First-principles data

r²SCAN run on monoclinic hafnium oxide, iridium interstitial, spin magnetic moments of 0 and 1 μB in charge states +3 and +2, respectively (remark: a lower electronic state was found; such barriers missed their lab check, and real ones can be far lower) finished: Marcus capture barrier (electron capture at charge +3) = 0.27 eV
HSE run on diamond cubic silicon (Fd-3m, no. 227), rhenium interstitial, spin magnetic moments of 0 and 1 μB in charge states +1 and 0, respectively (remark: such barriers missed their lab check, and real ones can be far lower) finished: Marcus capture barrier (electron capture at charge +1) = 1.37 eV
HSE run on beta-silicon nitride (P63/m, no. 176), silver substitutional on silicon, spin magnetic moments of 3 and 2 μB in charge states 0 and -1, respectively (remark: such barriers missed their lab check, and real ones can be far lower) finished: Marcus capture barrier (hole capture at charge -1) = 0.05 eV
DD-r2SCAN run on alpha-gallium nitride, tungsten substitutional on gallium, spin magnetic moments of 0 and 1 μB in charge states +3 and +2, respectively (remark: such barriers missed their lab check, and real ones can be far lower) finished: Marcus capture barrier (electron capture at charge +3) = 0.71 eV, classical capture barrier from the configuration-coordinate curves (hole capture at charge +2) = 0.36 eV, Marcus capture barrier (hole capture at charge +2) = 0.35 eV
HSE run on monoclinic gallium oxide, carbon substitutional on oxygen, O site type: 3 × Ga at mean 1.91 Å, spin polarization 0 μB at q = +4 and 1 μB at q = +3, metastable minimum used for q = +4 (remark: it has rearranged away from the named sites; one charge is never the lowest (negative U); an unsure charge correction; such barriers missed their lab check, and real ones can be far lower) finished: Marcus capture barrier (electron capture at charge +4) = 0.03 eV
DD-r2SCAN run on α-quartz SiO2 (P3221), Hf on Si's site next to a vacancy of O, net spin 0 μB at charge +2 and 1 μB at charge +1, in a metastable form at charge +1 (remark: it has rearranged away from the named sites; one charge is never the lowest (negative U); an unsure charge correction; other motions may carry the capture; one vibration describes it poorly; such barriers missed their lab check, and real ones can be far lower) finished: Marcus capture barrier (electron capture at charge +2) = 0.76 eV
DD-r2SCAN run on 4H-silicon carbide, beryllium substitutional on carbon, k configuration on the C sublattice, M(q = +3) = 1 μ_B, M(q = +2) = 0 μ_B (remark: it has rearranged away from the named sites; a lower electronic state was found; such barriers missed their lab check, and real ones can be far lower) finished: Marcus capture barrier (electron capture at charge +3) = 1.16 eV, classical capture barrier from the configuration-coordinate curves (hole capture at charge +2) = 0.04 eV, Marcus capture barrier (hole capture at charge +2) = 0.03 eV